compound  symmetry  method  remark  result
BaBi  P-62m  HSE  -  calculated band gap 0.30 eV
ordered CuSn0.5Ge0.5As2  I-4  rVV10  doubtful: it includes the strain energy of another functional's geometry  formation energy 0.04 eV/atom
VMo2P3  R32  PET-OMAD-S (machine-learned potential)  -  bulk modulus 206 GPa
PB3O6  C2  r²SCAN  doubtful: two programs disagree under PBEsol  lattice constant a 7.051 Å; lattice constant b 4.865 Å